Simulation summary

Formula; Symmetry; Functional; Work function [eV]
BaRu4B4(110) surface; P4_2/n; r2SCAN; 2.34
LaRuSi3(100) surface; I4mm; r2SCAN; 3.97